Formula & Symmetry & Functional & Result \\
\hline
TlPb2Br4Cl3 & C2/m & r²SCAN+rVV10 & density 5.98 g/cm³; energy above competing phases 22 meV/atom; cohesive energy 2.87 eV/atom \\
LiPt & Pm$\bar{3}$m & PBE & density 13.04 g/cm³; energy above competing phases 131 meV/atom; cohesive energy 4.06 eV/atom; states at Fermi level 0.36 per eV per atom \\